First-principles data

the ZrHfAs2S2(100) surface (space group Imm2, #44) (3.6 Å thick) was studied in PBEsol, where its calculated band-gap energy equals 0.00 eV.